We ran r2SCAN+rVV10 on (dimethylamino)trimethylsilane adsorbed on hydroxylated m-ZrO2(-111) with 4.5 bridging OH/nm² (in-plane cell area 1.33 nm²) (remark: includes a rearrangement of the surface) and found that its Δμ per cell on adsorption (positive for positive end outward) is 0.26 e Å, its ΔE_ZPE of adsorption is 0.08 eV and its adsorption entropy ΔS_ads at 250 °C and 1 bar, harmonic approximation is -209 J/(mol K).
When the splitting of surface-bound Si2Cl6 into 2 surface-bound SiCl3 fragments on silicon-terminated NbSi2(10-12) is calculated with harmonic transition-state theory on RPBE//rev-vdW-DF2 (remark: the path may rise further; only an estimate, as no saddle converged; the reactant is unbound in this method, so this means little), the log10 of the rate constant of the forward reaction in s⁻¹ at 200 °C is 5.3, the log10 of the rate constant of the forward reaction in s⁻¹ at 300 °C is 6.5 and the log10 of the rate constant of the forward reaction in s⁻¹ at 400 °C is 7.3.
When the fourth transition state in the aqueous cleavage of the Si-O bond of SiF3-OSi(OH)2F (a cluster model of SiO2) by water (3 further explicit waters, in pure water, associative path; at this point: Si-O breaks) is calculated with ωB97M-V/SMD//B3LYP-D4, the Wiberg bond order between the central Si and the leaving O is 0.25, the IAO partial charge of the central Si is 2.06 e and the IAO-derived partial atomic charge on the O being displaced is -0.89 e.
We ran HISS on V_O in a-In-Ga-Zn-O (In:Ga:Zn = 1:2:1) (mean value over the sites) (remark: a learned potential made the glass; not checked against measurements) and found that its (2+/0) defect level below the bottom of the conduction band is 0.49 eV, its depth of the ε(+2/0) transition level below the CBM, after any downhill hop at each charge is 0.16 eV and its EC − ε(+2/0), both charge states at one site is 0.60 eV.
When a Sc-on-C substitution in 3C-carborundum (1×10²⁰ cm⁻³ defects in the +1 charge state, Sc displaced on relaxation into an interstitial–vacancy-like pair, without phonon–carrier scattering) is calculated with r2SCAN + T-matrix and Boltzmann transport (remark: this method missed its lab check on dopants that give free carriers; the defect's scattering is probably a little low; may not be converged in the phonon mesh), the lattice thermal conductivity at 300 K with defect scattering from force-constant changes only is 212 W/m·K.
When wurtzite Al0.75Sc0.25N containing 2.08 at.% boron relative to total cations (stress-free, single Al35Sc12BN48 special quasirandom structure, lowest-barrier path found without constraints for polarization reversal in 48 formula units) is calculated with r2SCAN+rVV10, the transition-state volume per cation is 22.42 Å^3, the c/a (TS) is 1.528 and the theoretical energy gap (at the transition state) is 3.22 eV.
When Al(CH3)3Cl* + MoO2Cl* → Al(CH3)2Cl* + MoO2(CH3)Cl* on Mo(111) is calculated with rev-vdW-DF2 (remark: this method missed its lab check; close to its periodic image, so may depend on the cell's size; the barrier may be far too high, as the path may not begin at the reactant's lowest pose; only an estimate, as no saddle converged; further bonds break past the saddle), the activation energy relative to the separately adsorbed reactants is 0.90 eV.
We ran ωB97X-D3(BJ) on gaseous VI4⁻ (triplet, anion of: vanadium tetraiodide) and found that its zero-point energy is 0.080 eV, its harmonic frequency of the softest vibrational mode is 39 cm^-1 and its harmonic wavenumber of the highest-frequency mode is 300 cm^-1.